Computed values

TiCl4 adsorbed on a full inhibitor layer of butanethiol (bound by BuSH + OH* → C4H9S* + H2O; 2.7 per nm²) on OH-terminated amorphous TiO2 (4.1 OH nm⁻²) (A = 1.46 nm² per cell) was studied in r2SCAN+rVV10 (remark: one patch of a glass that a learned potential made), where its d_min(Ti_molecule–S_inhibitor) equals 2.63 angstrom, its shortest Cl–Ti distance between the molecule and the surface (Cl in the molecule, Ti in the surface) equals 2.52 angstrom, its shortest Ti–O distance between the molecule and the surface (Ti in the molecule, O in the surface) equals 2.07 angstrom, its Δz of the precursor's Ti from the undisturbed layer's top heavy atom, positive above it equals -2.9 angstrom and its net Bader charge on the adsorbed molecule equals -0.16 e.